Simulation summary

At the DD-PBE0 level, La2MgGeO6 (R-3, No. 148) (-3% biaxial strain in the (0001) plane, other dimensions held) shows a calculated minimum vertical band gap of 6.510 eV.
At the DFT (r2SCAN) level, RhK2CsO2 (I4/mmm, No. 139) (+3% biaxial strain in the (001) plane) shows a calculated bandgap of 1.69 eV.